compound & symmetry & system & functional & remark & result \\
\hline
FeO$_{6}$RhS & P2/c & - & r2SCAN+U+rVV10 & - & net magnetic moment 0.00 μB/atom \\
Mg2MnWN4 & Pmn21 & - & r2SCAN & - & calculated band gap 2.57 eV \\
TaSiO4 & Pmma & - & r2SCAN & - & volume 12.6 Å³/atom \\
Ba$_{5}$Nb$_{2}$RbTe$_{10}$ & I422 & - & r2SCAN & the magnetic order is undecided & largest atomic moment 0.35 μB; magnetisation 0.02 T; size of the spin polarisation at Fermi level 100 %; lead of parallel spins over the best other order 4 meV per magnetic atom \\
ZrNbSi & Pnma & (102) surface & r2SCAN & - & surface energy 2.39 J/m2 \\
Co3TiS5 & P-3m1 & - & r2SCAN+rVV10 & - & density 4.65 g/cm³; energy above competing phases 26 meV/atom; cohesive energy 4.75 eV/atom; states at Fermi level 0.24 per eV per atom \\
N$_{4}$TbTiV & R3m & - & r2SCAN & - & density 5.96 g/cm³; energy above competing phases 192 meV/atom; states at Fermi level 0.22 per eV per atom \\
GeNi$_{2}$O$_{5}$Zn & C2/m & - & r2SCAN+U & - & largest atomic moment 1.69 μB; magnetisation 0.00 T; lead of parallel spins over the best other order -49 meV per magnetic atom \\